Task: estimate the r2SCAN result for Pb4Hf3TeO13 (space group R3m).
Answer: electronic dielectric permittivity ε$_{el}$ (r2SCAN meta-GGA) 5.17